Computed values

With HSE06 with 15% exact exchange, we obtain for KFeTe2 (space group C2/m) (share: 15) a HSE06 band gap with 15% exact exchange of 0.99 eV.
With HSE06 with 15% exact exchange, we obtain for NiFeO(PO<sub>4</sub>) (space group C2/c, #15) (share: 15) a HSE06 band gap with 15% exact exchange of 1.98 eV.
With HSE06 with 15% exact exchange, we obtain for BaCaPb (space group Pnma) (share: 15) a HSE06 band gap with 15% exact exchange of 0.45 eV.